Q: What does HSE06 give for CaAc2HfS6 (space group P21/c)?
A: The calculated Eg (direct) is 3.14 eV.

Q: What does r²SCAN+D4 give for LuHS (space group P4/nmm)?
A: The magnetic moment is 0.00 μB per atom.

Q: What does HSE06 give for TlPdPS4 (space group I4/mcm)?
A: The calculated Eg (direct) is 2.33 eV.

Q: What does Boltzmann equation in PET-MAD, on a structure that the potential relaxed and DFT didn't give for CdSc2Se4 (space group Fd-3m) (temperature: 300, grain: 50)?
A: The relative coherence contribution to the lattice thermal conductivity at 300 K (BTE, machine-learned potential) is 5 %, the fractional four-phonon scattering rate Γ4/Γ_tot of heat-carrying phonons at 300 K from the Boltzmann transport equation (BTE) using an ML interatomic potential is 8 %, the thermal-conductivity-weighted median phonon mean free path at 300 K from the BTE with a machine-learning interatomic potential is 74.1 nm and the mean phonon thermal conductivity κph at 300 K and 50 nm grain size from the Boltzmann transport equation with a machine-learned interatomic potential is 2.26 W/m·K.

Q: What does isotropic Eliashberg theory in r²SCAN give for Zr5Pb3S (space group P63/mcm)?
A: The Tc (isotropic Migdal–Eliashberg) is 0.0 K.

Q: What does r2SCAN give for NaPd2 (space group Fd-3m)?
A: The bulk resistivity at room temperature is 9.9 μΩ-cm.

Q: What does r2SCAN give for SrLaAlO4 (space group I4mm)?
A: The magnetic moment is 0.00 μB per atom.

Task: estimate the r2SCAN result for NaZnN3Te (space group Aem2).
Answer: mean atomic volume 16.0 Å³ per atom

Q: What does r²SCAN+rVV10, averaged at 300 K give for KGeP (space group R3m)?
A: The mean hole effective mass mh* is 0.43 m_e.

Task: estimate the r²SCAN+rVV10 result for TaNbS4 (space group P-6m2).
Answer: calculated density 5.71 g cm⁻³ and total DOS at the Fermi energy 0.65 per eV per atom

Q: What does r²SCAN+rVV10 give for zincblende MgSe?
A: The magnetic moment is 0.00 μB per atom.

Task: estimate the phonons alone in r²SCAN, at 300 K result for LaHfN2 (space group R-3m).
Answer: electronic mean free path ℓ at T = 300 K calculated with r²SCAN 6.7 nm